Relaxed structures from a DFT study of an adlayer of N(CH3)2 on Al-terminated Ni2Al3(10-11)

They can include metastable forms and reference structures, such as a clean host or a free molecule. Learned potentials proposed many of the starting structures, and made any amorphous part.

A slab (Al60C2H6NNi30), relaxed in rev-vdW-DF2 with the first 50 atoms held:
99
Lattice="11.7163 0 0 -5.5533 10.3166 0 0 0 25" pbc="T T F"
Al 5.361 1.13 6
Al 1.908 3.193 6
Al -1.546 5.256 6
Al 6.716 7.32 6
Al 3.262 9.383 6
Al 2.685 0.572 6.107
Al 8.154 1.882 6.054
Al -0.769 2.635 6.107
Al 4.7 3.946 6.054
Al 7.493 4.698 6.107
Al 1.246 6.009 6.054
Al 4.039 6.762 6.107
Al -2.208 8.072 6.054
Al 0.585 8.825 6.107
Al 6.055 10.136 6.054
Ni 9.837 0.777 7.418
Ni 6.383 2.841 7.418
Ni 2.929 4.904 7.418
Ni -0.524 6.967 7.418
Ni -3.978 9.031 7.418
Ni 7.162 0.221 7.528
Ni 3.708 2.284 7.528
Ni 0.254 4.348 7.528
Ni -3.2 6.411 7.528
Ni 5.063 8.474 7.528
Al 2.598 0.427 8.839
Al -0.856 2.49 8.839
Al 7.407 4.553 8.839
Al 3.953 6.617 8.839
Al 0.499 8.68 8.839
Al 5.391 1.179 8.892
Al 8.184 1.932 8.946
Al 1.937 3.243 8.892
Al 4.73 3.995 8.946
Al -1.517 5.306 8.892
Al 1.276 6.059 8.946
Al 6.746 7.369 8.892
Al -2.178 8.122 8.946
Al 3.292 9.433 8.892
Al 6.085 10.185 8.946
Ni 7.074 0.074 10.257
Ni 3.62 2.138 10.257
Ni 0.166 4.201 10.257
Ni -3.287 6.264 10.257
Ni 4.975 8.328 10.257
Ni 0.945 1.582 10.366
Ni 9.207 3.645 10.366
Ni 5.753 5.708 10.366
Ni 2.299 7.771 10.366
Ni -1.155 9.835 10.366
Al 4.652 3.871 11.646
Al -2.248 8.006 11.627
Al 6.026 10.056 11.636
Al 2.613 0.431 11.717
Al 8.09 1.792 11.658
Al -0.819 2.534 11.736
Al 7.408 4.567 11.705
Al -1.503 5.372 11.709
Al 1.183 5.903 11.692
Al 3.954 6.609 11.69
Al 3.345 9.478 11.71
Al 5.398 1.222 11.79
Al 1.974 3.282 11.784
Al 6.769 7.404 11.794
Al 0.518 8.74 11.756
Ni 2.186 7.618 13.136
Ni 9.873 0.858 13.222
Ni 0.83 1.398 13.234
Ni 9.117 3.47 13.155
Ni 5.641 5.498 13.236
Ni -0.457 7.026 13.188
Ni 6.43 2.922 13.293
Ni 2.945 5.03 13.343
Ni -3.923 9.125 13.291
Ni -1.256 9.612 13.301
Al -1.376 5.148 14.349
Al -2.396 7.665 14.323
Al 3.114 9.457 14.345
Al 2.798 0.779 14.423
Al 4.434 3.532 14.375
Al 7.617 4.815 14.43
Al 4.107 6.931 14.369
Al 5.822 9.801 14.384
Al 5.5 0.997 14.49
Al 8.07 1.738 14.492
Al 1.716 3.317 14.48
Al 6.708 7.296 14.516
Al -0.814 2.573 14.554
Al 1.171 6.024 14.707
Al 0.56 8.659 14.699
N 0.867 7.342 16.258
H -1.199 6.884 16.562
H 2.931 7.801 16.579
C -0.292 7.103 17.145
C 2.013 7.606 17.155
H -0.107 6.24 17.81
H 2.198 6.739 17.813
H -0.488 7.99 17.774
H 1.82 8.49 17.79

A slab (Al60C2H6NNi30), relaxed in rev-vdW-DF2 with the first 50 atoms held:
99
Lattice="11.7163 0 0 -5.5533 10.3166 0 0 0 25" pbc="T T F"
Al 5.361 1.13 6
Al 1.908 3.193 6
Al -1.546 5.256 6
Al 6.716 7.32 6
Al 3.262 9.383 6
Al 2.685 0.572 6.107
Al 8.154 1.882 6.054
Al -0.769 2.635 6.107
Al 4.7 3.946 6.054
Al 7.493 4.698 6.107
Al 1.246 6.009 6.054
Al 4.039 6.762 6.107
Al -2.208 8.072 6.054
Al 0.585 8.825 6.107
Al 6.055 10.136 6.054
Ni 9.837 0.777 7.418
Ni 6.383 2.841 7.418
Ni 2.929 4.904 7.418
Ni -0.524 6.967 7.418
Ni -3.978 9.031 7.418
Ni 7.162 0.221 7.528
Ni 3.708 2.284 7.528
Ni 0.254 4.348 7.528
Ni -3.2 6.411 7.528
Ni 5.063 8.474 7.528
Al 2.598 0.427 8.839
Al -0.856 2.49 8.839
Al 7.407 4.553 8.839
Al 3.953 6.617 8.839
Al 0.499 8.68 8.839
Al 5.391 1.179 8.892
Al 8.184 1.932 8.946
Al 1.937 3.243 8.892
Al 4.73 3.995 8.946
Al -1.517 5.306 8.892
Al 1.276 6.059 8.946
Al 6.746 7.369 8.892
Al -2.178 8.122 8.946
Al 3.292 9.433 8.892
Al 6.085 10.185 8.946
Ni 7.074 0.074 10.257
Ni 3.62 2.138 10.257
Ni 0.166 4.201 10.257
Ni -3.287 6.264 10.257
Ni 4.975 8.328 10.257
Ni 0.945 1.582 10.366
Ni 9.207 3.645 10.366
Ni 5.753 5.708 10.366
Ni 2.299 7.771 10.366
Ni -1.155 9.835 10.366
Al 1.21 5.922 11.624
Al -2.267 7.991 11.626
Al 6 10.057 11.619
Al 2.6 0.429 11.676
Al 8.106 1.798 11.656
Al -0.838 2.534 11.745
Al 4.638 3.862 11.654
Al 7.425 4.572 11.731
Al -1.495 5.365 11.729
Al 3.967 6.628 11.722
Al 0.523 8.714 11.702
Al 5.413 1.224 11.766
Al 1.951 3.267 11.829
Al 6.763 7.402 11.772
Al 3.316 9.471 11.771
Ni 0.824 1.4 13.168
Ni 5.644 5.503 13.223
Ni -0.487 7.079 13.195
Ni 2.187 7.579 13.198
Ni -3.923 9.096 13.242
Ni -1.26 9.653 13.168
Ni 9.884 0.857 13.283
Ni 6.418 2.913 13.283
Ni 9.105 3.443 13.25
Ni 2.973 4.969 13.307
Al 1.036 5.723 14.341
Al 5.867 9.793 14.344
Al 2.743 0.661 14.374
Al 7.997 1.619 14.448
Al 4.493 3.618 14.432
Al -1.544 5.247 14.391
Al -2.358 7.8 14.402
Al 5.381 1.071 14.474
Al 7.532 4.737 14.502
Al 4.086 6.837 14.466
Al 6.734 7.272 14.481
Al 0.598 8.852 14.468
Al 3.214 9.367 14.471
Al -0.748 2.626 14.581
Al 1.83 3.145 14.658
N 0.444 2.788 16.209
H 0.849 0.691 16.317
H 0.051 4.819 16.715
C 0.646 1.545 16.984
C 0.209 3.849 17.21
H -0.249 1.307 17.587
H 1.51 1.642 17.666
H -0.685 3.627 17.821
H 1.078 3.938 17.886

A slab (Al60C4H12N2Ni30), relaxed in rev-vdW-DF2 with the first 50 atoms held:
108
Lattice="11.7163 0 0 -5.5533 10.3166 0 0 0 25" pbc="T T F"
Al 5.361 1.13 6
Al 1.908 3.193 6
Al -1.546 5.256 6
Al 6.716 7.32 6
Al 3.262 9.383 6
Al 2.685 0.572 6.107
Al 8.154 1.882 6.054
Al -0.769 2.635 6.107
Al 4.7 3.946 6.054
Al 7.493 4.698 6.107
Al 1.246 6.009 6.054
Al 4.039 6.762 6.107
Al -2.208 8.072 6.054
Al 0.585 8.825 6.107
Al 6.055 10.136 6.054
Ni 9.837 0.777 7.418
Ni 6.383 2.841 7.418
Ni 2.929 4.904 7.418
Ni -0.524 6.967 7.418
Ni -3.978 9.031 7.418
Ni 7.162 0.221 7.528
Ni 3.708 2.284 7.528
Ni 0.254 4.348 7.528
Ni -3.2 6.411 7.528
Ni 5.063 8.474 7.528
Al 2.598 0.427 8.839
Al -0.856 2.49 8.839
Al 7.407 4.553 8.839
Al 3.953 6.617 8.839
Al 0.499 8.68 8.839
Al 5.391 1.179 8.892
Al 8.184 1.932 8.946
Al 1.937 3.243 8.892
Al 4.73 3.995 8.946
Al -1.517 5.306 8.892
Al 1.276 6.059 8.946
Al 6.746 7.369 8.892
Al -2.178 8.122 8.946
Al 3.292 9.433 8.892
Al 6.085 10.185 8.946
Ni 7.074 0.074 10.257
Ni 3.62 2.138 10.257
Ni 0.166 4.201 10.257
Ni -3.287 6.264 10.257
Ni 4.975 8.328 10.257
Ni 0.945 1.582 10.366
Ni 9.207 3.645 10.366
Ni 5.753 5.708 10.366
Ni 2.299 7.771 10.366
Ni -1.155 9.835 10.366
Al 1.202 5.955 11.627
Al -2.234 8.007 11.628
Al 8.11 1.807 11.654
Al -0.864 2.485 11.686
Al 1.944 3.328 11.681
Al 4.641 3.834 11.694
Al 7.406 4.543 11.686
Al 6.817 7.416 11.68
Al 0.505 8.69 11.729
Al 5.985 10.03 11.694
Al 2.649 0.476 11.754
Al 5.431 1.208 11.802
Al -1.497 5.34 11.805
Al 3.972 6.685 11.754
Al 3.298 9.481 11.802
Ni 0.872 1.404 13.127
Ni 5.631 5.559 13.126
Ni 9.086 3.442 13.232
Ni 3.005 4.967 13.175
Ni -3.958 9.127 13.175
Ni -0.467 7.064 13.293
Ni 2.201 7.557 13.315
Ni -1.298 9.647 13.316
Ni 9.932 0.855 13.353
Ni 6.407 2.96 13.353
Al -0.609 2.8 14.349
Al 2.151 3.053 14.269
Al 7.563 4.916 14.349
Al 1.053 5.57 14.31
Al 6.479 7.466 14.268
Al -2.502 7.695 14.312
Al 7.889 1.439 14.374
Al 0.726 9.062 14.428
Al 5.116 1.267 14.495
Al -1.557 5.239 14.539
Al 3.497 9.233 14.496
Al 2.546 0.438 14.707
Al 4.65 3.969 14.711
Al 3.987 6.577 14.706
Al 6.099 10.101 14.71
N 1.237 0.119 16.263
N 4.325 5.276 16.263
H 0.73 2.171 16.562
H 2.277 4.753 16.561
H 6.372 5.804 16.564
H -3.804 8.385 16.563
C 0.956 1.267 17.149
C 3.176 4.998 17.149
C 5.468 5.575 17.15
C -4.016 9.293 17.15
H 0.089 1.053 17.8
H 1.828 1.489 17.792
H 3.39 4.141 17.813
H 5.69 4.712 17.803
H 2.949 5.877 17.78
H 5.249 6.449 17.79
H -4.873 9.074 17.813
H -3.136 9.512 17.782

A slab (Al60C4H12N2Ni30), relaxed in rev-vdW-DF2 with the first 50 atoms held:
108
Lattice="11.7163 0 0 -5.5533 10.3166 0 0 0 25" pbc="T T F"
Al 5.361 1.13 6
Al 1.908 3.193 6
Al -1.546 5.256 6
Al 6.716 7.32 6
Al 3.262 9.383 6
Al 2.685 0.572 6.107
Al 8.154 1.882 6.054
Al -0.769 2.635 6.107
Al 4.7 3.946 6.054
Al 7.493 4.698 6.107
Al 1.246 6.009 6.054
Al 4.039 6.762 6.107
Al -2.208 8.072 6.054
Al 0.585 8.825 6.107
Al 6.055 10.136 6.054
Ni 9.837 0.777 7.418
Ni 6.383 2.841 7.418
Ni 2.929 4.904 7.418
Ni -0.524 6.967 7.418
Ni -3.978 9.031 7.418
Ni 7.162 0.221 7.528
Ni 3.708 2.284 7.528
Ni 0.254 4.348 7.528
Ni -3.2 6.411 7.528
Ni 5.063 8.474 7.528
Al 2.598 0.427 8.839
Al -0.856 2.49 8.839
Al 7.407 4.553 8.839
Al 3.953 6.617 8.839
Al 0.499 8.68 8.839
Al 5.391 1.179 8.892
Al 8.184 1.932 8.946
Al 1.937 3.243 8.892
Al 4.73 3.995 8.946
Al -1.517 5.306 8.892
Al 1.276 6.059 8.946
Al 6.746 7.369 8.892
Al -2.178 8.122 8.946
Al 3.292 9.433 8.892
Al 6.085 10.185 8.946
Ni 7.074 0.074 10.257
Ni 3.62 2.138 10.257
Ni 0.166 4.201 10.257
Ni -3.287 6.264 10.257
Ni 4.975 8.328 10.257
Ni 0.945 1.582 10.366
Ni 9.207 3.645 10.366
Ni 5.753 5.708 10.366
Ni 2.299 7.771 10.366
Ni -1.155 9.835 10.366
Al 8.119 1.812 11.641
Al 1.212 5.942 11.631
Al 6.005 10.063 11.638
Al 5.449 1.227 11.739
Al -0.843 2.491 11.711
Al 1.937 3.299 11.744
Al 4.628 3.843 11.691
Al 7.427 4.57 11.708
Al 6.785 7.439 11.67
Al -2.255 7.971 11.692
Al 0.504 8.666 11.694
Al 2.626 0.491 11.754
Al -1.479 5.343 11.796
Al 3.968 6.67 11.752
Al 3.3 9.473 11.803
Ni 5.654 5.553 13.119
Ni 9.109 3.446 13.232
Ni 2.994 4.959 13.211
Ni -3.916 9.098 13.17
Ni -1.267 9.692 13.157
Ni 9.88 0.874 13.293
Ni 0.86 1.362 13.276
Ni 6.388 2.969 13.311
Ni -0.491 7.1 13.343
Ni 2.195 7.538 13.303
Al 1.01 5.547 14.307
Al 6.767 7.293 14.275
Al 5.093 1.317 14.374
Al 7.862 1.48 14.363
Al -0.609 2.842 14.41
Al 2.166 3.008 14.386
Al 7.519 4.742 14.438
Al 0.685 9.07 14.351
Al 5.904 9.829 14.374
Al -1.658 5.348 14.51
Al 3.328 9.289 14.521
Al 4.08 6.678 14.648
Al 2.634 0.342 14.73
Al 4.648 4.029 14.736
Al -2.318 8.019 14.672
N 4.345 5.399 16.253
N -2.597 9.306 16.261
H 2.277 4.943 16.529
H -0.534 9.778 16.549
H 6.403 5.862 16.598
H -4.653 8.831 16.587
C 3.166 5.205 17.122
C -1.433 9.542 17.139
C 5.47 5.702 17.161
C -3.734 9.025 17.162
H 2.949 6.126 17.692
H 5.265 6.617 17.747
H -1.22 8.646 17.75
H 3.934 0.075 17.82
H 3.34 4.385 17.842
H -3.53 8.135 17.785
H -3.92 9.882 17.834
H 5.636 4.869 17.868

A slab (Al60C6H18N3Ni30), relaxed in rev-vdW-DF2 with the first 50 atoms held:
117
Lattice="11.7163 0 0 -5.5533 10.3166 0 0 0 25" pbc="T T F"
Al 5.361 1.13 6
Al 1.908 3.193 6
Al -1.546 5.256 6
Al 6.716 7.32 6
Al 3.262 9.383 6
Al 2.685 0.572 6.107
Al 8.154 1.882 6.054
Al -0.769 2.635 6.107
Al 4.7 3.946 6.054
Al 7.493 4.698 6.107
Al 1.246 6.009 6.054
Al 4.039 6.762 6.107
Al -2.208 8.072 6.054
Al 0.585 8.825 6.107
Al 6.055 10.136 6.054
Ni 9.837 0.777 7.418
Ni 6.383 2.841 7.418
Ni 2.929 4.904 7.418
Ni -0.524 6.967 7.418
Ni -3.978 9.031 7.418
Ni 7.162 0.221 7.528
Ni 3.708 2.284 7.528
Ni 0.254 4.348 7.528
Ni -3.2 6.411 7.528
Ni 5.063 8.474 7.528
Al 2.598 0.427 8.839
Al -0.856 2.49 8.839
Al 7.407 4.553 8.839
Al 3.953 6.617 8.839
Al 0.499 8.68 8.839
Al 5.391 1.179 8.892
Al 8.184 1.932 8.946
Al 1.937 3.243 8.892
Al 4.73 3.995 8.946
Al -1.517 5.306 8.892
Al 1.276 6.059 8.946
Al 6.746 7.369 8.892
Al -2.178 8.122 8.946
Al 3.292 9.433 8.892
Al 6.085 10.185 8.946
Ni 7.074 0.074 10.257
Ni 3.62 2.138 10.257
Ni 0.166 4.201 10.257
Ni -3.287 6.264 10.257
Ni 4.975 8.328 10.257
Ni 0.945 1.582 10.366
Ni 9.207 3.645 10.366
Ni 5.753 5.708 10.366
Ni 2.299 7.771 10.366
Ni -1.155 9.835 10.366
Al 8.129 1.823 11.613
Al 1.191 5.938 11.632
Al 3.937 6.59 11.646
Al 6.002 10.08 11.638
Al 5.45 1.234 11.683
Al -0.85 2.497 11.736
Al 4.623 3.838 11.677
Al 7.465 4.604 11.743
Al 6.756 7.461 11.671
Al -2.256 7.964 11.705
Al 0.512 8.71 11.737
Al 2.627 0.486 11.761
Al 1.939 3.284 11.8
Al -1.479 5.335 11.809
Al 3.31 9.465 11.827
Ni 6.392 2.96 13.146
Ni 5.686 5.529 13.09
Ni 2.183 7.582 13.16
Ni -3.913 9.092 13.183
Ni -1.265 9.674 13.172
Ni 9.894 0.865 13.318
Ni 0.854 1.365 13.301
Ni 9.061 3.454 13.315
Ni 3.012 4.972 13.312
Ni -0.497 7.1 13.382
Al 7.83 1.48 14.242
Al 6.971 7.164 14.249
Al 5.177 1.25 14.279
Al 0.96 5.529 14.316
Al 4.197 6.903 14.269
Al 5.86 9.71 14.333
Al -0.639 2.852 14.437
Al 2.127 3.047 14.498
Al -1.816 5.397 14.495
Al 0.68 8.974 14.52
Al 3.257 9.306 14.632
Al 2.634 0.399 14.702
Al 4.718 3.909 14.671
Al 7.331 4.55 14.7
Al -2.269 8.104 14.73
N 5.98 4.3 16.241
H 2.08 6.845 16.2
N 1.941 8.971 16.187
N -2.631 9.415 16.276
H 5.525 6.373 16.487
H 6.35 2.247 16.573
H -4.671 8.862 16.559
H -0.619 10.014 16.567
H 7.478 0.696 16.741
C 2.034 7.688 16.907
C 5.707 5.472 17.095
C 6.214 3.168 17.154
C -3.784 9.134 17.153
C -1.5 9.736 17.163
C 1.98 10.023 17.214
H 2.946 7.649 17.532
H 1.157 7.543 17.565
H 4.814 5.295 17.724
H 3.811 0.273 17.823
H 5.348 3.019 17.826
H 7.112 3.336 17.777
H 6.564 5.681 17.761
H -3.563 8.291 17.834
H -1.238 8.869 17.799
H -4.033 10.019 17.766
H 2.93 9.97 17.779
H 1.151 9.928 17.938

A slab (Al60C6H18N3Ni30), relaxed in rev-vdW-DF2 with the first 50 atoms held:
117
Lattice="11.7163 0 0 -5.5533 10.3166 0 0 0 25" pbc="T T F"
Al 5.361 1.13 6
Al 1.908 3.193 6
Al -1.546 5.256 6
Al 6.716 7.32 6
Al 3.262 9.383 6
Al 2.685 0.572 6.107
Al 8.154 1.882 6.054
Al -0.769 2.635 6.107
Al 4.7 3.946 6.054
Al 7.493 4.698 6.107
Al 1.246 6.009 6.054
Al 4.039 6.762 6.107
Al -2.208 8.072 6.054
Al 0.585 8.825 6.107
Al 6.055 10.136 6.054
Ni 9.837 0.777 7.418
Ni 6.383 2.841 7.418
Ni 2.929 4.904 7.418
Ni -0.524 6.967 7.418
Ni -3.978 9.031 7.418
Ni 7.162 0.221 7.528
Ni 3.708 2.284 7.528
Ni 0.254 4.348 7.528
Ni -3.2 6.411 7.528
Ni 5.063 8.474 7.528
Al 2.598 0.427 8.839
Al -0.856 2.49 8.839
Al 7.407 4.553 8.839
Al 3.953 6.617 8.839
Al 0.499 8.68 8.839
Al 5.391 1.179 8.892
Al 8.184 1.932 8.946
Al 1.937 3.243 8.892
Al 4.73 3.995 8.946
Al -1.517 5.306 8.892
Al 1.276 6.059 8.946
Al 6.746 7.369 8.892
Al -2.178 8.122 8.946
Al 3.292 9.433 8.892
Al 6.085 10.185 8.946
Ni 7.074 0.074 10.257
Ni 3.62 2.138 10.257
Ni 0.166 4.201 10.257
Ni -3.287 6.264 10.257
Ni 4.975 8.328 10.257
Ni 0.945 1.582 10.366
Ni 9.207 3.645 10.366
Ni 5.753 5.708 10.366
Ni 2.299 7.771 10.366
Ni -1.155 9.835 10.366
Al 1.225 5.951 11.624
Al 6.011 10.062 11.64
Al 5.438 1.244 11.695
Al 8.091 1.797 11.7
Al -0.859 2.46 11.678
Al 4.63 3.851 11.691
Al -1.452 5.353 11.748
Al 6.771 7.439 11.691
Al -2.259 7.972 11.691
Al 0.518 8.687 11.704
Al 2.619 0.488 11.753
Al 1.934 3.297 11.751
Al 7.447 4.61 11.756
Al 3.979 6.662 11.753
Al 3.31 9.476 11.812
Ni -1.261 9.703 13.14
Ni 6.395 2.957 13.23
Ni 9.116 3.481 13.16
Ni 2.982 4.979 13.207
Ni 5.68 5.535 13.156
Ni -3.902 9.079 13.195
Ni 9.876 0.901 13.334
Ni 0.853 1.34 13.287
Ni -0.493 7.117 13.322
Ni 2.201 7.555 13.294
Al 5.167 1.301 14.303
Al -0.591 2.909 14.316
Al 0.959 5.533 14.287
Al 6.964 7.134 14.288
Al 5.862 9.711 14.34
Al 2.157 3.021 14.395
Al -1.787 5.435 14.391
Al 0.655 9.025 14.39
Al 3.248 9.386 14.537
Al 7.978 1.73 14.623
Al 4.13 6.76 14.605
Al 2.646 0.39 14.704
Al 4.619 4.066 14.726
Al 7.509 4.414 14.743
Al -2.245 8.108 14.713
N 4.315 5.511 16.24
N 7.831 2.969 16.26
N -2.574 9.406 16.275
H -1.81 3.425 16.476
H 2.246 5.044 16.476
H 6.364 5.973 16.647
H -4.618 8.867 16.566
H -0.531 9.947 16.585
H 5.782 2.53 16.678
C 9.041 3.123 17.088
C 3.109 5.363 17.079
C 6.751 2.6 17.197
C 5.395 5.908 17.168
C -3.723 9.121 17.156
C -1.438 9.719 17.166
H 9.294 2.175 17.598
H 2.856 6.319 17.574
H 5.183 6.898 17.614
H 6.955 1.618 17.664
H 3.887 0.28 17.799
H -3.504 8.267 17.824
H -1.216 8.862 17.828
H -3.959 9.998 17.786
H 8.894 3.903 17.859
H 3.267 4.599 17.863
H 6.662 3.346 18.006
H 5.492 5.178 17.991

A slab (Al60C6H18N3Ni30), relaxed in rev-vdW-DF2 with the first 50 atoms held:
117
Lattice="11.7163 0 0 -5.5533 10.3166 0 0 0 25" pbc="T T F"
Al 5.361 1.13 6
Al 1.908 3.193 6
Al -1.546 5.256 6
Al 6.716 7.32 6
Al 3.262 9.383 6
Al 2.685 0.572 6.107
Al 8.154 1.882 6.054
Al -0.769 2.635 6.107
Al 4.7 3.946 6.054
Al 7.493 4.698 6.107
Al 1.246 6.009 6.054
Al 4.039 6.762 6.107
Al -2.208 8.072 6.054
Al 0.585 8.825 6.107
Al 6.055 10.136 6.054
Ni 9.837 0.777 7.418
Ni 6.383 2.841 7.418
Ni 2.929 4.904 7.418
Ni -0.524 6.967 7.418
Ni -3.978 9.031 7.418
Ni 7.162 0.221 7.528
Ni 3.708 2.284 7.528
Ni 0.254 4.348 7.528
Ni -3.2 6.411 7.528
Ni 5.063 8.474 7.528
Al 2.598 0.427 8.839
Al -0.856 2.49 8.839
Al 7.407 4.553 8.839
Al 3.953 6.617 8.839
Al 0.499 8.68 8.839
Al 5.391 1.179 8.892
Al 8.184 1.932 8.946
Al 1.937 3.243 8.892
Al 4.73 3.995 8.946
Al -1.517 5.306 8.892
Al 1.276 6.059 8.946
Al 6.746 7.369 8.892
Al -2.178 8.122 8.946
Al 3.292 9.433 8.892
Al 6.085 10.185 8.946
Ni 7.074 0.074 10.257
Ni 3.62 2.138 10.257
Ni 0.166 4.201 10.257
Ni -3.287 6.264 10.257
Ni 4.975 8.328 10.257
Ni 0.945 1.582 10.366
Ni 9.207 3.645 10.366
Ni 5.753 5.708 10.366
Ni 2.299 7.771 10.366
Ni -1.155 9.835 10.366
Al 8.116 1.812 11.628
Al 6.013 10.072 11.611
Al 2.626 0.493 11.739
Al 5.463 1.23 11.685
Al -0.861 2.473 11.675
Al 4.643 3.843 11.698
Al 1.186 5.932 11.666
Al 3.941 6.595 11.675
Al 6.744 7.453 11.689
Al -2.267 7.96 11.693
Al 0.502 8.672 11.702
Al 1.942 3.295 11.796
Al 7.461 4.63 11.786
Al -1.489 5.334 11.831
Al 3.312 9.461 11.799
Ni -3.907 9.112 13.145
Ni -1.266 9.684 13.124
Ni 6.426 2.957 13.238
Ni 9.081 3.48 13.213
Ni 5.678 5.511 13.164
Ni 2.192 7.57 13.223
Ni 9.902 0.86 13.265
Ni 0.848 1.359 13.269
Ni 3 4.993 13.331
Ni -0.525 7.081 13.398
Al 5.194 1.234 14.274
Al 7.924 1.557 14.328
Al -0.632 2.868 14.314
Al 4.221 6.949 14.327
Al 7.028 7.126 14.257
Al 5.859 9.665 14.283
Al 0.98 5.597 14.4
Al 0.644 8.989 14.383
Al 2.077 3.068 14.49
Al 3.239 9.381 14.529
Al -1.829 5.361 14.584
Al 2.654 0.439 14.654
Al 4.664 3.867 14.664
Al -2.296 8.134 14.705
Al 7.311 4.49 14.971
N -2.628 9.502 16.249
H 9.488 2.767 16.343
N 5.729 4.2 16.33
N 8.881 4.817 16.289
H -4.693 9.042 16.531
H 5.263 6.27 16.565
H -0.563 9.929 16.576
H 6.254 2.168 16.711
H -3.508 6.741 16.857
C 9.41 3.641 17.011
C 5.253 5.333 17.147
C -3.819 9.38 17.111
C -1.494 9.787 17.149
C 5.851 3.045 17.242
C -3.003 5.873 17.302
H -1.302 3.848 17.425
H 4.221 5.158 17.506
H 1.489 0.037 17.576
H 3.878 0.389 17.736
H 4.866 2.767 17.662
H -2.022 6.2 17.699
H 8.746 3.362 17.849
H -3.649 8.653 17.926
H -1.337 8.951 17.855
H 5.897 5.485 18.031
H 6.523 3.282 18.086
H 8.109 5.516 18.155

A slab (Al60C6H18N3Ni30), relaxed in rev-vdW-DF2 with the first 50 atoms held:
117
Lattice="11.7163 0 0 -5.5533 10.3166 0 0 0 25" pbc="T T F"
Al 5.361 1.13 6
Al 1.908 3.193 6
Al -1.546 5.256 6
Al 6.716 7.32 6
Al 3.262 9.383 6
Al 2.685 0.572 6.107
Al 8.154 1.882 6.054
Al -0.769 2.635 6.107
Al 4.7 3.946 6.054
Al 7.493 4.698 6.107
Al 1.246 6.009 6.054
Al 4.039 6.762 6.107
Al -2.208 8.072 6.054
Al 0.585 8.825 6.107
Al 6.055 10.136 6.054
Ni 9.837 0.777 7.418
Ni 6.383 2.841 7.418
Ni 2.929 4.904 7.418
Ni -0.524 6.967 7.418
Ni -3.978 9.031 7.418
Ni 7.162 0.221 7.528
Ni 3.708 2.284 7.528
Ni 0.254 4.348 7.528
Ni -3.2 6.411 7.528
Ni 5.063 8.474 7.528
Al 2.598 0.427 8.839
Al -0.856 2.49 8.839
Al 7.407 4.553 8.839
Al 3.953 6.617 8.839
Al 0.499 8.68 8.839
Al 5.391 1.179 8.892
Al 8.184 1.932 8.946
Al 1.937 3.243 8.892
Al 4.73 3.995 8.946
Al -1.517 5.306 8.892
Al 1.276 6.059 8.946
Al 6.746 7.369 8.892
Al -2.178 8.122 8.946
Al 3.292 9.433 8.892
Al 6.085 10.185 8.946
Ni 7.074 0.074 10.257
Ni 3.62 2.138 10.257
Ni 0.166 4.201 10.257
Ni -3.287 6.264 10.257
Ni 4.975 8.328 10.257
Ni 0.945 1.582 10.366
Ni 9.207 3.645 10.366
Ni 5.753 5.708 10.366
Ni 2.299 7.771 10.366
Ni -1.155 9.835 10.366
Al -2.228 8.028 11.607
Al 8.105 1.797 11.655
Al -0.846 2.512 11.709
Al 1.951 3.327 11.698
Al 4.62 3.85 11.706
Al 7.391 4.522 11.665
Al -1.511 5.362 11.739
Al 1.178 5.929 11.693
Al 6.821 7.414 11.688
Al 3.327 9.489 11.746
Al 6.007 10.035 11.688
Al 2.661 0.482 11.77
Al 5.418 1.218 11.813
Al 3.983 6.67 11.751
Al 0.523 8.739 11.773
Ni 0.869 1.43 13.138
Ni 5.644 5.54 13.136
Ni 9.091 3.435 13.199
Ni 2.941 5.017 13.242
Ni -0.475 7.052 13.195
Ni 2.233 7.608 13.191
Ni -3.949 9.14 13.182
Ni 9.94 0.831 13.321
Ni 6.419 2.952 13.346
Ni -1.29 9.613 13.372
Al -2.521 7.614 14.239
Al 1.93 3.221 14.318
Al 7.634 4.958 14.305
Al 6.458 7.483 14.274
Al 7.942 1.469 14.401
Al -0.728 2.666 14.441
Al -1.401 5.173 14.395
Al 3.513 9.217 14.392
Al 5.237 1.165 14.525
Al 0.656 8.803 14.637
Al 2.583 0.535 14.689
Al 4.597 3.869 14.663
Al 1.135 6.068 14.702
Al 4.035 6.515 14.73
Al 6.132 10.112 14.72
N 0.824 7.522 16.246
N 1.287 0.136 16.261
N 4.409 5.128 16.272
H 6.461 5.682 16.477
H -1.256 7.095 16.456
H -3.702 8.409 16.502
H 0.742 2.167 16.628
H 2.38 4.612 16.699
H 2.874 7.944 16.69
C 5.608 5.362 17.098
C -0.388 7.369 17.074
C -3.917 9.299 17.113
C 1.009 1.254 17.184
C 3.348 4.716 17.214
C 1.896 7.894 17.193
H 5.902 4.442 17.636
H -0.621 8.311 17.605
H 1.698 8.886 17.641
H 3.592 3.74 17.674
H -3.025 9.526 17.727
H 1.896 1.48 17.805
H 5.423 6.156 17.844
H -0.25 6.573 17.829
H -4.75 9.047 17.795
H 0.168 1.005 17.857
H 3.237 5.455 18.026
H 1.963 7.159 18.014
